With Boltzmann transport in two models of scattering (r2SCAN's bands fitted to HSE06's, with spin-orbit coupling), we obtain for BiCuTeSe (space group R3m) (temperature: 300, bands: hse06, doping: 20) a two-signed Seebeck coefficient S (T = 300 K) of 0.0 μV K⁻¹.

With Boltzmann transport in two models of scattering (r2SCAN's bands fitted to HSE06's, with spin-orbit coupling), we obtain for Hf4Te3Se5 (space group R3m) a two-signed Seebeck coefficient S (T = 300 K) of 0.0 μV K⁻¹.

Calculations on Bi₂SnCa (space group I-42d, no. 122) (temperature: 300, bands: hse06, doping: 20) with Boltzmann transport in two models of scattering (r2SCAN's bands fitted to HSE06's, with spin-orbit coupling) yield a two-signed Seebeck coefficient S (T = 300 K) of -28 μV K⁻¹.